[PET-OMAD-S (machine-learned potential)] SrPtCuAs2 (space group P4/nmm), neutral Cu interstitial, 30-atom cell, from the pure elements: E_f = 1.52 eV
[DFT-LDA] HK3Te (space group Pm-3m): computed largest spacing between adjacent energy levels near the Fermi level = 2.765 eV, computed highest occupied to lowest unoccupied eigenvalue gap = 2.765 eV
[r2SCAN meta-GGA] Br4FeTl (0 0 1) surface (space group Pnna), 5.1 Å slab (remark: not the ground state): magnetic moment per atom = 0.83 μ_B/atom
[HSE06 hybrid DFT] PdZn5 (space group Amm2): electronic DOS in a window of about ±0.2 eV centered on the Fermi energy = 0.239 states/eV per atom
[DFT (PBEsol)] In6AlP3As4 (space group Cm), Si substituting for As (site 4 of 4), 1 in 12: substitutional energy = 0.91 eV
[HSEsol] FeScSi (space group P4/nmm): electronic DOS in a window of about ±0.4 eV centered on the Fermi energy = 0.457 states/eV per atom
[HISS] Ag4AuBa5 (space group P4/mmm): computed band gap Eg = 0.00 eV
[TM] TiFe2Al (space group Fm-3m), (110) surface, 8.1 Å film (remark: doubtful): WF = 4.61 eV
[HISS] Al4InP5 (1 0 0) surface (space group I-4), 4.4 Å slab: VBM depth below vacuum = 6.33 eV
[DFT (PBEsol)] cesium hexachloroselenate (1 1 0) surface (space group Fm-3m), 14.5 Å slab: γ_surf = 0.10 J m⁻²
[MS-B86bl] B2InTa3 (space group P63/mmc): electronic DOS in a window of about ±0.4 eV centered on the Fermi energy = 0.286 states/eV per atom
[r2SCAN meta-GGA] Cd3Mg2S3Se2 (11-20) surface (space group R3m), 6.2 Å slab: EA = 3.61 eV
[DFT (PBEsol)] CaIrLa2 (11-20) surface (space group R-3m), 4.1 Å slab: average nearest-neighbor distance ⟨dNN⟩ = 2.982 Å, geometric slab thickness excluding atomic radii = 1.959 Å, minimum interatomic distance = 2.669 Å
[HSE06 hybrid DFT] CsCu3O2 (space group P-3m1), Zn(Cu), 1 out of 18: computed largest spacing between adjacent energy levels near the Fermi level = 1.580 eV, computed highest occupied to lowest unoccupied eigenvalue gap = 1.007 eV, net spin magnetisation per cell = 1 μB, maximum spin magnetic moment on a single atom = 0.146 μB
[HISS] Br6CdCsSc (space group P312): computed band gap Eg = 4.92 eV
[DFT-LDA] TaW3S6Se2 (space group Pmm2), As substituting for Se, 1 in 4: electronic DOS in a window of about ±0.4 eV centered on the Fermi energy = 0.285 states/eV per atom